Calculated properties

[HSE06-D3(BJ)//r²SCAN+rVV10] methylated amorphous SiO2 as a model for SiOCH, with 2.8 Si–CH3 nm⁻² and 1.4 OH nm⁻², pinacolborane adsorbed, slab cell with a surface area of 1.45 nm² (remark: not checked against measurements; one patch of a glass that a learned potential made; the slab may have a lower form): adsorption energy for molecular (undissociated) adsorption, negative if favourable = -0.82 eV
[r²SCAN+rVV10] clean TiN (100) facet, bis(ethylcyclopentadienyl)ruthenium adsorbed on a full inhibitor layer of butanal (bound by butanal → C4H7O* + ½ H2; 5.6 per nm²), slab cell with a surface area of 1.78 nm² (remark: not checked against measurements): adsorption energy for molecular (undissociated) adsorption, negative if favourable = -0.83 eV
[r²SCAN+rVV10] clean (110) facet of W, HfI4 adsorbed on a full inhibitor layer of (dimethylamino)trimethylsilane (bound by SiMe3(NMe2) → SiC5H14N* + ½ H2; 2.0 per nm²), slab cell with a surface area of 1.48 nm² (remark: not checked against measurements; it binds more strongly between the inhibitors): adsorption energy for molecular (undissociated) adsorption, negative if favourable = -0.46 eV
[r²SCAN+rVV10] Cu2O(100) with 5.6×10¹⁴ cm⁻² bridging OH (copper native oxide model), tricarbonyl(trimethylenemethane)ruthenium adsorbed, slab cell with a surface area of 1.43 nm² (remark: not checked against measurements): adsorption energy for molecular (undissociated) adsorption, negative if favourable = -0.72 eV
[optB88-vdW//r²SCAN+rVV10] β-Si3N4(0001) with 6.0 OH/nm² and 6.0 NH/nm², Mo(CO)6 adsorbed, slab cell with a surface area of 1.50 nm² (remark: not checked against measurements; the slab has a lower form): adsorption energy for molecular (undissociated) adsorption, negative if favourable = -0.69 eV
[optB88-vdW//r²SCAN+rVV10] clean (110) facet of Mo, MoO2Cl2 adsorbed on a full inhibitor layer of butanal (bound by butanal → C4H7O* + ½ H2; 5.9 per nm²), less one molecule per cell,, slab cell with a surface area of 1.54 nm² (remark: not checked against measurements; the adsorbed precursor is ionized, so this holds only at about one per cell): adsorption energy for molecular (undissociated) adsorption, negative if favourable = -0.85 eV
[ωB97M-V//r²SCAN+rVV10] amorphous Ta2O5 slab with a surface OH density of 4.7 nm⁻² bearing the O-Ru(CO)3(tmm·H)* species from addition of Ru(tmm)(CO)3 to O-H*, H2 adsorbed, slab cell with a surface area of 1.27 nm² (remark: not checked against measurements; one patch of a glass that a learned potential made; the slab has a lower form): adsorption energy for molecular (undissociated) adsorption, negative if favourable = -0.38 eV
[optB88-vdW//r²SCAN+rVV10] non-crystalline TiO2 with 4.1 surface OH groups per square nanometer, tricarbonyl(trimethylenemethane)ruthenium adsorbed on a full inhibitor layer of trimethoxy(propyl)silane (bound by Si(nPr)(OMe)3 + H* → SiC5H13O2* + CH4O; 2.0 per nm²), slab cell with a surface area of 1.46 nm² (remark: not checked against measurements; one patch of a glass that a learned potential made): adsorption energy for molecular (undissociated) adsorption, negative if favourable = -0.87 eV
[rev-vdW-DF2//r²SCAN+rVV10] clean (111) facet of Cu, (cyclopentadienyl)tris(dimethylamido)hafnium adsorbed on a full inhibitor layer of butylamine (bound by BuNH2 → C4H10N* + ½ H2; 6.1 per nm²), slab cell with a surface area of 1.48 nm² (remark: not checked against measurements): adsorption energy for molecular (undissociated) adsorption, negative if favourable = -0.42 eV
[optB88-vdW//r²SCAN+rVV10] amorphous WO3 with 4.1 OH per nm² (a model of tungsten's native oxide), carrying the product of O-H* + Ru(EtCp)2 → O-Ru(EtCp)* + EtCpH, H2 adsorbed, slab cell with a surface area of 1.46 nm² (remark: not checked against measurements; one patch of a glass that a learned potential made): adsorption energy for molecular (undissociated) adsorption, negative if favourable = -0.34 eV
[r²SCAN+rVV10] bare Ru(0001), (cyclopentadienyl)trimethoxohafnium adsorbed on a full inhibitor layer of butanethiol (bound by BuSH → C4H9S* + ½ H2; 5.7 per nm²), 1.57 nm² cell (remark: not checked against measurements): adsorption energy for molecular (undissociated) adsorption, negative if favourable = -0.55 eV
[RPBE//r²SCAN+rVV10] bare cubic TaN(100), distorted, butylphosphonic acid adsorbed, slab cell with a surface area of 1.54 nm² (remark: not checked against measurements; a structure isn't fully relaxed; its electronic state is in doubt; the adsorbed molecule has all but reacted; the ideal slab's distortion is peculiar to this cell): adsorption energy for molecular (undissociated) adsorption, negative if favourable = -1.00 eV
[optB88-vdW//r²SCAN+rVV10] non-crystalline Al2O3 with 7.2 surface OH groups per square nanometer, Mo(CO)6 adsorbed on a full inhibitor layer of hexanethiol (bound by HexSH + OH* → C6H13S* + H2O; 4.5 per nm²), less one molecule per cell,, slab cell with a surface area of 1.11 nm² (remark: not checked against measurements; one patch of a glass that a learned potential made; the slab has a lower form): adsorption energy for molecular (undissociated) adsorption, negative if favourable = -0.73 eV
[r²SCAN+rVV10] a-MoO3 surface (4.1 OH nm⁻²) representing the native oxide of molybdenum, acetic acid adsorbed, slab cell with a surface area of 1.46 nm² (remark: not checked against measurements; one patch of a glass that a learned potential made): adsorption energy for molecular (undissociated) adsorption, negative if favourable = -1.16 eV
[rev-vdW-DF2//r²SCAN+rVV10] Si(100)-p(2×2) (bare surface, buckled dimers), PH3 adsorbed, slab cell with a surface area of 1.18 nm² (remark: this method missed its lab check on desorption): adsorption energy for molecular (undissociated) adsorption, negative if favourable = -1.13 eV
[optB88-vdW//r²SCAN+rVV10] non-crystalline HfO2 with 6.7 surface OH groups per square nanometer, tetrakis(dimethylamido)hafnium adsorbed on a full inhibitor layer of trimethoxy(phenyl)silane (bound by SiPh(OMe)3 + H* → SiC8H11O2* + CH4O; 2.5 per nm²), slab cell with a surface area of 1.19 nm² (remark: not checked against measurements; one patch of a glass that a learned potential made): adsorption energy for molecular (undissociated) adsorption, negative if favourable = -1.10 eV
[ωB97M-V//r²SCAN+rVV10] AlN(0001), with NH2 on three in four of the top Al atoms and NH3 on the rest, MoF6 adsorbed, 1.00 nm² cell (remark: not checked against measurements; includes a surface proton's move; the polar slab has an unscreened field): adsorption energy for molecular (undissociated) adsorption, negative if favourable = -1.51 eV
[r²SCAN+rVV10] bare Co(0001), WF6 adsorbed, 0.84 nm² cell: adsorption energy for molecular (undissociated) adsorption, negative if favourable = -0.83 eV
[optB88-vdW//r²SCAN+rVV10] monoclinic ZrO2(-111), hydroxylated (4.5 bridging OH per nm²), tetrakis(dimethylamido)hafnium adsorbed on a full inhibitor layer of butanal (bound by butanal + H* → C4H9O*; 3.0 per nm²), slab cell with a surface area of 1.33 nm² (remark: not checked against measurements): adsorption energy for molecular (undissociated) adsorption, negative if favourable = -1.04 eV